DFT-PBE gives a freestanding sheet of InS an ionization potential of 6.4 eV.

DFT-PBE predicts that a freestanding sheet of HfTiS2Se2 has an ionization potential of 5.5 eV.

LAK gives a freestanding sheet of ordered MoS0.5Se1.5 (uniaxial strain ε_xx = -1.5%, x ∥ shortest lattice vector) (remark: doubtful) an ionization potential of 5.4 eV.

DFT-PBE predicts that a freestanding sheet of ZrMo2O8 (ε_biax = +2% in plane) has an ionization potential of 8.7 eV.

LAK gives a freestanding sheet of WTe2 (ε_biax = +1.6% in plane) an ionization potential of 4.8 eV.

DFT-HSE06 gives a freestanding sheet of ZrSSe (same cell size and shape as SnSSe) an ionization potential of 6.4 eV.

revTPSS predicts that a freestanding sheet of MoS2 (ε_biax = +4.5% in plane) has an ionization potential of 5.8 eV.

DFT-r2SCAN gives a freestanding sheet of ordered WSe1.5S0.5 (remark: doubtful) an ionization potential of 5.3 eV.